DFT results

Within r²SCAN molecular dynamics, the recoil ejection of Mg from the surface of MgO(100), initially bare, with O swapped for 2 F at 11.4 nm⁻² (single trajectory, Mg bonded to 5 F atoms of the slab and 0.45 Å lower than the highest atom, given 15.9 eV of kinetic energy along the outward normal, 1.41 nm² supercell, T = 0 K) is found to have a kinetic energy of Mg along the surface normal at t = 4.84 fs of 15.21 eV, a kinetic energy of Mg along the surface normal at t = 9.85 fs of 13.56 eV, a kinetic energy of Mg along the surface normal at t = 14.33 fs of 11.35 eV, a kinetic energy of Mg along the surface normal at t = 20.39 fs of 8.28 eV, a kinetic energy of Mg along the surface normal at t = 27.55 fs of 5.84 eV and a kinetic energy of Mg along the surface normal at t = 34.56 fs of 4.38 eV.